Calculated properties

Compound; Symmetry; System; Method; Volume per atom [A^3/atom]
monoclinic Pt2CoFe3; No. 10; biaxial ε∥ = -2.4%, (010) plane; PET-OMat-S (machine-learned potential); 12.9